Calculated properties

crystal; space group; system; theory; remark; change in the rigid work of separation per Y atom (from the pure crystal's) [eV]; peak traction (in rigid separation, estimated at r2SCAN's peak opening) [GPa]; relative change in the peak traction (from the pure crystal's, estimated at r2SCAN's peak opening) [%]
Cu; Fm-3m; cleavage through a sheet of Y on Cu sites in the (100) plane, 3.92 Y per nm² or 1 per 4 primitive cells of the plane, neutral cell, cut between atomic planes 1.79 Å apart; PBEsol on rescaled r²SCAN geometries; not checked against measurements; -0.71; 20.5; -17.9